DFT results

CsCl-type LiPd (space group Pm-3m)
functional: r2SCAN meta-GGA
computed bandgap energy: 0.00 eV

monoclinic SrAgCrSe3 (space group P21/m)
functional: HSE06 hybrid DFT
computed bandgap energy: 0.89 eV

orthorhombic FeZr6Cl14 (space group Cmce)
functional: HSE06 hybrid DFT
computed bandgap energy: 2.28 eV

orthorhombic BaCdGa4O8 (space group Imm2)
functional: HSE06 hybrid DFT
computed bandgap energy: 4.05 eV

monoclinic Li2MnP2O7 (space group P21/c)
functional: HSE06 hybrid DFT
computed bandgap energy: 5.75 eV

hexagonal Ca2MgZn3 (space group P63/mmc)
functional: r2SCAN meta-GGA
computed bandgap energy: 0.00 eV

orthorhombic GdTe3 (gadolinium tritelluride) (space group Cmcm)
functional: HSE06 hybrid DFT
computed bandgap energy: 0.00 eV

orthorhombic Sr2VS4 (space group Pnn2)
functional: HSE06 hybrid DFT
computed bandgap energy: 1.77 eV

HgP2 (space group P-3m1)
functional: r2SCAN+rVV10
computed bandgap energy: 0.25 eV

monoclinic K5NaBr6 (space group C2/m)
functional: HSE06 hybrid DFT
computed bandgap energy: 5.59 eV

tetragonal FrYS4 (space group P4/nbm)
functional: HSE06 hybrid DFT
computed bandgap energy: 2.00 eV

monoclinic Y3ScP4 (space group P2/c)
functional: HSE06 hybrid DFT
computed bandgap energy: 0.00 eV

Cu5Zn3 (space group P4/mmm)
functional: r2SCAN meta-GGA
computed bandgap energy: 0.00 eV

orthorhombic Ta5Nb2Mn (space group Pbam)
functional: r2SCAN meta-GGA
computed bandgap energy: 0.00 eV

orthorhombic CsPuCl5 (space group Immm)
functional: r2SCAN+U
computed bandgap energy: 1.50 eV

monoclinic La4PtS7 (space group C2/m)
functional: HSE06 hybrid DFT
computed bandgap energy: 0.30 eV

monoclinic BaCoNpO5 (space group C2/c)
functional: r2SCAN+U
computed bandgap energy: 1.53 eV

triclinic AgCu2ThCl8 (space group P-1)
functional: HSE06 hybrid DFT
computed bandgap energy: 0.98 eV

monoclinic TlCe4S8 (space group C2/m)
functional: r2SCAN+rVV10
computed bandgap energy: 0.00 eV

monoclinic K5OCl (space group C2/c)
functional: HSE06 hybrid DFT
computed bandgap energy: 0.00 eV

Sr4MgV3O12 (space group I4/mmm)
functional: HSE06 hybrid DFT
computed bandgap energy: 1.87 eV

tetragonal TlBa2Cr2F11 (space group I4/mmm)
functional: HSE06 hybrid DFT
computed bandgap energy: 5.89 eV

triclinic UBr4Cl (space group P-1)
functional: HSE06 hybrid DFT
computed bandgap energy: 2.65 eV

Cs3Sn2(SO4)2Cl3 (space group C2/m)
functional: HSE06 hybrid DFT
computed bandgap energy: 3.97 eV

Fe4CoSiB2 (space group I4/mcm)
functional: r2SCAN meta-GGA
computed bandgap energy: 0.00 eV

monoclinic CoRuTe4 (space group P21/c)
functional: r2SCAN meta-GGA
computed bandgap energy: 0.00 eV

triclinic GaNpO4(OH)2 (space group P-1)
functional: HSE06 hybrid DFT
computed bandgap energy: 2.96 eV

Sc6TeSe3S2 (space group C2/m)
functional: HSE06 hybrid DFT
computed bandgap energy: 0.00 eV

ZnInF5 (space group C2/c)
functional: HSE06 hybrid DFT
computed bandgap energy: 5.55 eV

tetragonal HgZnS2 (space group P-4m2)
functional: GW (G0W0 from r2SCAN)
computed bandgap energy: 1.63 eV

orthorhombic Mg3RhCu (space group Cmcm)
functional: r2SCAN meta-GGA
computed bandgap energy: 0.00 eV

monoclinic CsKC4N6 (space group C2/c)
functional: HSE06 hybrid DFT
computed bandgap energy: 5.62 eV